| formula | system | theory | remark | result |
|---|---|---|---|---|
| hydrogen-transfer step NH$_{3}$* + Me-amd* → NH$_{2}$* + HMe-amd* over Ru(0001) | HMe-amd: N,N'-dimethylacetamidine, Me-amd: N,N'-dimethylacetamidinate | harmonic transition-state theory on rev-vdW-DF2 | this method missed its lab check on barriers | log₁₀(k$_{1}$/s⁻¹), forward step, per site with θ = 1 for each adsorbed reactant, T = 200 °C 4.0; log₁₀(k$_{1}$/s⁻¹), forward step, per site with θ = 1 for each adsorbed reactant, T = 300 °C 5.2; log₁₀(k$_{1}$/s⁻¹), forward step, per site with θ = 1 for each adsorbed reactant, T = 400 °C 5.9; log10(k$_{rev}$/s⁻¹) at 300 °C, per site at unit coverages 8.8 |
| surface reaction O$_{2}$(ad) → 2 O(ad) on Rh(111) with coadsorbed CH$_{2}$CHCH$_{2}$ (3.0 nm⁻²) | A = 1.01 nm² | harmonic transition-state theory on rev-vdW-DF2 | this method missed its lab check on clean surfaces' barriers | log10 k$_{f}$(200 °C) in s⁻¹ 12.6; log10 k$_{f}$(300 °C) in s⁻¹ 12.6; log10 k$_{f}$(400 °C) in s⁻¹ 12.7; log10(k$_{rev}$/s⁻¹) at 300 °C, per site at unit coverages -9.6 |